{"formula": "Nb4N5", "sg": "I4/m", "case": "Na at the Nb position, dopant: Na, 25%", "xc": "r²SCAN+rVV10", "D(E) averaged from about 0.4 eV below to about 0.4 eV above EF [states/eV per atom]": 0.163}
{"formula": "Mo3W2Nb2C7", "sg": "P3m1", "case": "P at the C position (site 1 of 7), dopant: P, 14.3%", "xc": "AM05", "D(E) averaged from about 0.4 eV below to about 0.4 eV above EF [states/eV per atom]": 0.347}